First-principles data

* orthorhombic FeMoP (space group Pnma): DFT (PBE) volume 12.1 Å³/atom
* monoclinic C₃GeSi₃Sn (space group Pm), -0.8% biaxial strain parallel to (010): DFT-LDA lattice constant a 5.586 Å, lattice constant b 3.323 Å, lattice constant c 5.808 Å, density 4.800 g/cm³, mean distance to the nearest neighbour 1.959 Å, shortest distance from Ge to its first shell of neighbours 2.261 Å